Simulation summary

r2SCAN predicts that Ca2RhSn6 (Amm2) has a first-neighbor distance r(Rh–Sn) of 2.57 Å, a shortest Sn–Sn bond length of 2.85 Å and a first-neighbor distance r(Ca–Sn) of 3.29 Å.
r2SCAN gives Ca₂Pd₃In₅ (Cmc2₁) an average volume per atom of 22.0 Å3/atom.
r2SCAN gives VNiGa (I4mm) an occupation n_3d per V atom of 4.0, a vanadium 3d band centre (filled states only, Fermi level at zero) of -1.77 eV, an occupation n_3d per Ni atom of 8.9, a nickel 3d band centre (filled states only, Fermi level at zero) of -2.26 eV, an occupation n_4s per Ga atom of 1.1 and a gallium 4s band centre (filled states only, Fermi level at zero) of -7.55 eV.
r2SCAN gives Zr3Pd2In3 (P-62m) a ratio of absorption cross-section to particle volume for a small sphere suspended in water at wavelengths of 400 to 700 nm of 15 μm²/μm³ and a ratio of absorption cross-section to particle volume for a small sphere suspended in water at wavelengths of 700 to 1350 nm of 3.8 μm²/μm³.
r2SCAN gives Cu₂SnS₃ (Cc) an imaginary dielectric function ε_2 (interband only) at 3 eV of 5.6 and an imaginary dielectric function ε_2 (interband only) at 5 eV of 7.7.
r2SCAN predicts that Sr₃P₃N₇ (P2/c) has a second-order elastic constant C46 of -11.9 GPa.
r2SCAN predicts that La₂MnRh₃Sb₄ (P-4m2) has a volume scaling exponent of the magnetic moment of 0.39 and a bulk modulus −V(∂P/∂V) of 106 GPa.
r2SCAN+rVV10 shifted to the HSE06 gap predicts that NaPbVO4 (P21/m) has a lowest photon energy with direct absorption coefficient α_dir ≥ 1 μm⁻¹ of 4.92 eV, a calculated optical absorption onset relative to E_g of 0.37 eV, a lowest photon energy with direct absorption coefficient α_dir ≥ 10 μm⁻¹ of 4.97 eV, an α at 589 nm (direct transitions only) of 0.00 per μm and an ideal PCE at 0.5 μm absorber thickness (direct transitions only) of 0.0 %.
r2SCAN gives Ca₂Zn₃ (Immm) a calculated bandgap of 0.00 eV.
r2SCAN predicts that Sc₄In₃Al (P4/mmm) has an imaginary dielectric function ε_2 (interband only) at 0.5 eV of 43, an imaginary dielectric function ε_2 (interband only) at 0.75 eV of 33, an imaginary dielectric function ε_2 (interband only) at 1 eV of 26, an imaginary dielectric function ε_2 (interband only) at 1.25 eV of 16, an imaginary dielectric function ε_2 (interband only) at 1.5 eV of 17 and an imaginary dielectric function ε_2 (interband only) at 2 eV of 16.
r2SCAN+rVV10 gives Gd₇RuI₁₂ (R-3) a bulk modulus B of 23 GPa.
r2SCAN predicts that CrMnIr₆ (P4/mmm) has an avg. Bader charge (Cr) of 1.15 e, an avg. Bader charge (Mn) of 1.01 e and an avg. Bader charge (Ir) of -0.36 e.
r2SCAN+U gives CuCr₂PaO₈ (I-4m2) an enthalpy of formation of -2.19 eV atom⁻¹.
r2SCAN+rVV10 predicts that Sc4BiSb3 (I4/mmm) (remark: metallic, and in good metals electrons carry most of the heat) has a bulk modulus divided by modulus of rigidity of 1.74, a v_l of 4.52 km/s, a shear-wave speed c_s of 2.58 km/s, a mean sound velocity v_m of 2.87 km/s, a θ_D of 290 K and a minimum phonon thermal conductivity of 0.62 W/(m·K).
r2SCAN+rVV10 predicts that the 237Np Mössbauer spectrum of RbTl2NpCl8 (P2/m) has a neptunium isomer shift referenced to NpAl₂ of -7 mm/s.
r2SCAN predicts that CaCu₉In₂ (R-3m) has an enthalpy of formation of -0.10 eV atom⁻¹.